DFT results

With PET-OMAD-S (machine-learned potential), we obtain for rhombohedral ordered Sn0.125Si0.875 (R3m) (-1% biaxial strain in the (0001) plane) a volume of 21.3 Å³ per atom.

Calculations on Zr2AgC (P63/mmc) (+0.5% biaxial strain in the (0001) plane) with PBEsol yield a volume of 16.9 Å³ per atom.